Simulation summary

orthorhombic TlHg$_2$ScF$_6$ (Pmmm) / an optimally tuned hybrid (PBE-based, with a spin-orbit correction) / calculated E$_g$^dir − E$_g$ (optimally tuned hybrid) 0.56 eV